Computed values

Task: estimate the DFT-HSE06 result for C10H20I2Si2 (space group #2).
Answer: computed lowest direct bandgap 3.42 eV, computed band gap including spin-orbit coupling 3.36 eV and computed lowest direct bandgap including spin-orbit interaction 3.36 eV

Q: What does DFT-r2SCAN give for LaYPt4Sn2 (space group #187)?
A: The Pt 5d orbital occupancy per atom is 9.0, the band center ε_5d − E_F of occupied Pt states is -3.34 eV, the Sn 5s orbital occupancy per atom is 1.4, the band center ε_5s − E_F of occupied Sn states is -8.17 eV, the Sn 5p orbital occupancy per atom is 2.8 and the band center ε_5p − E_F of occupied Sn states is -3.61 eV.

Q: What does DFT-r2SCAN give for Ta5NbRu4 (space group C2/m)?
A: The resistivity–mean free path product along the worst axis is 22.2 ×10⁻¹⁶ Ω m².

Q: What does DFT-r2SCAN give for CaYMg2 (space group #123)?
A: The atomic volume is 29.3 Å^3/atom.

Task: estimate the DFT-r2SCAN result for La2TiPd3Ge4 (space group #115).
Answer: lanthanum electric field gradient (V_zz) 3.84 ×10²¹ V/m², lanthanum electric field gradient (EFG) asymmetry parameter 0.68, absolute value of eQV_zz/h at the lanthanum nucleus 19.1 MHz, frequency of the uppermost La NQR line 3.89 MHz, titanium electric field gradient (V_zz) 0.21 ×10²¹ V/m² and titanium electric field gradient (EFG) asymmetry parameter 0.00

Task: estimate the DFT-r2SCAN result for Mg2Pd5Cu (space group #55).
Answer: N(E_F) 0.45 per eV per atom

Q: What does DFT-r2SCAN give for MgAg2In (space group #123)?
A: The ω_p is 7.31 eV, the Fermi-surface rms average of v_F is 12.2 ×10⁵ m/s, the ρλ is 11.9 ×10⁻¹⁶ Ω m², the minimum plasma frequency is 6.56 eV, the Drude plasma energy (maximum over directions) is 7.66 eV and the figure of merit ρλ along the optimal transport axis is 11.1 ×10⁻¹⁶ Ω m².

Task: estimate the DFT-r2SCAN result for Ca2In3Sn3 (space group #47).
Answer: atomic volume 26.2 Å^3/atom

Task: estimate the r2SCAN+rVV10 result for AuSb2As2 (space group C2/m).
Answer: density of states at the Fermi energy including spin-orbit interaction 0.31 per eV per atom

Task: estimate the r2SCAN+rVV10 shifted to the HSE06 gap result for W2MoTe2Se4 (space group #156).
Answer: ordinary refractive index at 589 nm 4.70 and RI at 589 nm (along c) 3.51

Q: What does r2SCAN+U give for LiMo3O8 (space group #12)?
A: The net magnetization is 0.00 μ_B/atom.

Q: What does DFT-r2SCAN give for BaIn4Ga3 (space group #123)?
A: The absolute value of eQV_zz/h at the indium nucleus is 120 MHz and the frequency of the uppermost In NQR line is 20.0 MHz.

Q: What does r2SCAN shifted to the HSE06 gap give for Ca6Mg5Al2Si11O36 (space group P1)?
A: The static refractive index n(0) is 1.66, the ε_inf is 2.77, the refractive index at a wavelength of 589 nm is 1.68, the long-wavelength birefringence is 0.029, the Δn at 589 nm is 0.030 and the Abbe coefficient is 75.

Task: estimate the r2SCAN+rVV10 shifted to the HSE06 gap result for C13H21NO2S2 (space group #4).
Answer: static refractive index n(0) 1.70, ε_inf 2.88, refractive index at a wavelength of 589 nm 1.72, long-wavelength birefringence 0.105, Δn at 589 nm 0.118 and Abbe coefficient 37

Task: estimate the DFT-r2SCAN result for Sc2AsO2 (space group I4/mmm).
Answer: ε_1 at 633 nm 0.83 and imaginary permittivity ε″ at 633 nm 0.49

Q: What does DFT-r2SCAN give for Ti8Nb (space group I4/mmm)?
A: The bulk modulus B is 118 GPa.